DFT results

r²SCAN+rVV10 run on PdSeS (P2₁/c), +1% uniaxial strain along [001] finished: strain-induced change in total energy = 0.160 meV/atom, uniaxial stress (+ tensile, − compressive) = 0.241 GPa
PET-OMat-S (machine-learned potential) run on Cr₄S₃OBr₄, isolated sheet, +0.5% biaxial strain in its plane finished: strain-induced change in total energy = 0.436 meV/atom, avg. in-plane σ_2D (tension > 0) = 0.505 N/m
DFT (PBEsol) run on PbMgO₂ (P4/nmm), +0.8% uniaxial strain along [001] finished: strain-induced change in total energy = -0.035 meV/atom, uniaxial stress (+ tensile, − compressive) = 0.174 GPa
PET-OMat-S (machine-learned potential) run on NiAl2 (P21/m), +3.38% shear strain between [100] and [010] finished: strain-induced change in total energy = 1.406 meV/atom, shear component of the stress tensor = 0.968 GPa
EAM (force field) run on NiPdCoFe (Pmmm), +1.5% biaxial strain in the (100) plane finished: strain-induced change in total energy = 1.982 meV/atom, mean biaxial stress (tension positive) = 1.609 GPa
PET-OMat-S (machine-learned potential) run on Ti₆HfC₇ (R3̄m), -4.5% biaxial strain in the (0001) plane finished: strain-induced change in total energy = 72.56 meV/atom, mean biaxial stress (tension positive) = -26.39 GPa
PET-OMAD-S (machine-learned potential) run on ReBaO₃ (P6₃mc), +1% biaxial strain in the (0001) plane finished: strain-induced change in total energy = 1.165 meV/atom, mean biaxial stress (tension positive) = 1.210 GPa
DFT (PBE) run on ordered In₀.₈Ga₀.₂Bi (R3m), +2.25% biaxial strain in the (0001) plane finished: strain-induced change in total energy = 6.844 meV/atom, mean biaxial stress (tension positive) = 1.213 GPa
PET-OMat-S (machine-learned potential) run on C, sheet, +4.8% biaxial strain in its plane finished: strain-induced change in total energy = 137.6 meV/atom, avg. in-plane σ_2D (tension > 0) = 15.67 N/m
MACE-MPA-0 (machine-learned potential) run on Al₃GaIn₂N₆ (Cm), -2.4% biaxial strain in the (001) plane finished: strain-induced change in total energy = 13.50 meV/atom, mean biaxial stress (tension positive) = -7.508 GPa
PET-OMAD-S+D3(BJ) (machine-learned potential) run on Ga₂InN₃ (P3m1), +2% biaxial strain in the (0001) plane finished: strain-induced change in total energy = 9.869 meV/atom, mean biaxial stress (tension positive) = 6.141 GPa
CHGNet 0.3.0+D3(BJ) (machine-learned potential) run on TaNb3N4 (Pmm2), -1.5% uniaxial strain along [010] finished: strain-induced change in total energy = 3.254 meV/atom, uniaxial stress (+ tensile, − compressive) = -6.597 GPa
SevenNet-l3i5 (machine-learned potential) run on Nb₂Zr₄CN₅ (Pm), +2% biaxial strain in the (100) plane finished: strain-induced change in total energy = 11.01 meV/atom, mean biaxial stress (tension positive) = 7.006 GPa
MACE-MPA-0 (machine-learned potential) run on Li₃PS₄ (I4̄2m), -0.75% biaxial strain in the (110) plane finished: strain-induced change in total energy = 0.324 meV/atom, mean biaxial stress (tension positive) = -0.353 GPa
PBE+D3(BJ) run on ordered WS₁.₅Te₀.₅ (Imm2), -0.8% biaxial strain in the (010) plane finished: strain-induced change in total energy = 2.083 meV/atom, mean biaxial stress (tension positive) = -2.077 GPa
PET-OMat-S (machine-learned potential) run on yavapaiite-type MoBaP₂O₈, +1.6% biaxial strain in the (001) plane, other dimensions held finished: strain-induced change in total energy = 3.878 meV/atom, mean biaxial stress (tension positive) = 2.541 GPa
SevenNet-l3i5 (machine-learned potential) run on Rh₂CaO₄ (Fd3̄m), +1.5% uniaxial strain along [111] finished: strain-induced change in total energy = 1.126 meV/atom, uniaxial stress (+ tensile, − compressive) = 1.870 GPa
DFT (PBE) run on ordered Pb₃Cd₀.₅Zn₀.₅Se₄ (P2/m), -3% biaxial strain in the (001) plane finished: strain-induced change in total energy = 10.45 meV/atom, mean biaxial stress (tension positive) = -2.046 GPa
MEAM (force field) run on Fe7Co5Ni2 (Cmmm), +6.75% shear strain between [100] and [001] finished: strain-induced change in total energy = 24.59 meV/atom, shear component of the stress tensor = 10.04 GPa
PET-OMAD-S (machine-learned potential) run on ordered Mg₀.₅Cd₀.₅Cl₂, isolated sheet, +0.75% biaxial strain in its plane finished: strain-induced change in total energy = 0.586 meV/atom, avg. in-plane σ_2D (tension > 0) = 0.308 N/m
DFT (PBE) run on Pb6PAs3 (R-3m), +1.5% biaxial strain in the (0001) plane finished: strain-induced change in total energy = 1.737 meV/atom, mean biaxial stress (tension positive) = 0.582 GPa
GFN1-xTB (tight binding) run on ordered W₀.₅Mo₀.₅S₂, isolated sheet, -1% uniaxial strain in its plane, at right angles to a shortest lattice vector finished: strain-induced change in total energy = 0.910 meV/atom, in-plane uniaxial stress (+ tensile, − compressive) = -0.978 N/m
SevenNet-l3i5+D3(BJ) (machine-learned potential) run on orthorhombic tridymite (SiO2) (C2221), +0.8% uniaxial strain along [100] finished: strain-induced change in total energy = 0.166 meV/atom, uniaxial stress (+ tensile, − compressive) = 0.446 GPa
Stillinger-Weber (force field) run on 10H-ZnS, -1% uniaxial strain along [1-100] finished: strain-induced change in total energy = 0.401 meV/atom, uniaxial stress (+ tensile, − compressive) = -0.661 GPa